- 4H-SiC (P63mc), Sr on Si's site, 4H polytype, quasi-cubic (k) Si site, charge -2, no free-carrier scattering, averaged over directions: HSE06 (partly with r²SCAN force constants) + T-matrix and Boltzmann transport (remark: the same calculation in r2SCAN missed its lab check on dopants that give free carriers; the defect's scattering is probably a little low; may not be converged in the phonon mesh; from a small supercell, whose images affect the defect strongly) κ_lat(300 K) at a defect concentration of 1×10¹⁷ cm⁻³ 467 W m⁻¹ K⁻¹, κph (T = 300 K, n_def = 1 × 10¹⁸ cm⁻³) 440 W m⁻¹ K⁻¹, κ_lat(300 K) at a defect concentration of 1×10¹⁹ cm⁻³ 332 W m⁻¹ K⁻¹, lattice contribution to the thermal conductivity at 300 K with 1 × 10²⁰ defects per cm³ 147 W m⁻¹ K⁻¹